LaPdGeP in P4/nmm, (100) surface, 6.2 Å film
functional: HSE06
remark: doubtful: it includes the strain energy of another functional's geometry
surface energy: 1.21 J/m2

CoLaGe$_{3}$ in I4mm, (100) slab, d$_{slab}$ = 4.3 Å
functional: HSE03
remark: doubtful: it includes the strain energy of another functional's geometry
surface energy: 1.18 J/m2

Sb$_{5}$Se$_{8}$ in F$\bar{4}$3m, (001) slab, d$_{slab}$ = 17.5 Å
functional: r2SCAN+D4+SOC
remark: doubtful: it includes the strain energy of another functional's geometry
surface energy: 0.18 J/m2

GaCu$_{2}$Y$_{2}$ in Immm, (100) slab, d$_{slab}$ = 8.2 Å
functional: PBEsol
surface energy: 1.41 J/m2

Ge9C in R3m, (11-20) surface, 7.8 Å film
functional: vdW-DF3-opt2
remark: doubtful: it includes the strain energy of another functional's geometry
surface energy: 0.91 J/m2

AgAu$_{2}$Pd$_{6}$ in C2/m, (001) slab, d$_{slab}$ = 7.9 Å
functional: r2SCAN+SOC
remark: doubtful: it includes the strain energy of another functional's geometry
surface energy: 1.79 J/m2

FrCuO in Cmcm, (100) surface, 15.2 Å film
functional: r2SCAN
surface energy: 0.24 J/m2

AlNiPtMg in F$\bar{4}$3m, (110) slab, d$_{slab}$ = 12.8 Å
functional: r2SCAN
surface energy: 1.36 J/m2

TaTiAlO$_{6}$ in P4$_{2}$nm, (100) slab, d$_{slab}$ = 4.6 Å
functional: r2SCAN
surface energy: 1.17 J/m2

Al$_{3}$PAs$_{2}$ in Cmc2$_{1}$, (100) slab, d$_{slab}$ = 11.9 Å
functional: PBEsol
surface energy: 0.76 J/m2

SnPd$_{8}$Sb$_{2}$ in C2/m, (100) slab, d$_{slab}$ = 13.8 Å
functional: HSE06
remark: doubtful: it includes the strain energy of another functional's geometry
surface energy: 1.02 J/m2

Co$_{2}$RhLa$_{6}$ in P$\bar{3}$1m, (10$\bar{1}$0) slab, d$_{slab}$ = 12.1 Å
functional: HSE06
remark: doubtful: it includes the strain energy of another functional's geometry
surface energy: 0.93 J/m2

α-vanadium pentoxide in Pmmn, (100) slab, d$_{slab}$ = 5.3 Å
functional: SG4
remark: doubtful: it includes the strain energy of another functional's geometry
surface energy: 0.26 J/m2

LaMg$_{5}$Sr$_{4}$ in P4/mmm, (110) slab, d$_{slab}$ = 11.5 Å
functional: PET-MAD-S 1.6 (machine-learned potential)
surface energy: 0.54 J/m2

VCsSSe$_{2}$ in P$\bar{1}$, (010) slab, d$_{slab}$ = 13.1 Å
functional: PBEsol
surface energy: 0.29 J/m2

Zn$_{3}$Cd$_{2}$STe$_{4}$ in R3m, (11$\bar{2}$0) slab, d$_{slab}$ = 6.5 Å
functional: r2SCAN
surface energy: 0.24 J/m2